DFT results

r²SCAN-D4//ωB97X-D3(BJ) run on the gas-phase ligand exchange HfI4 + SiH2Cl2 → HfHI3 + SiHCl2I (remark: not checked against measurements; the saddle lies below the separated products) finished: activation enthalpy at 298 K (from separated reactants, singlet path) = 101.6 kJ/mol
PBE0-D3(BJ)//ωB97X-D3(BJ) run on gas-phase protolysis TaH3Cp2 + HI → TaH2Cp2I + H2 (remark: the same calculation in ωB97M-V missed its lab check on activation energies) finished: activation enthalpy at 298 K (from separated reactants, singlet path) = 40.7 kJ/mol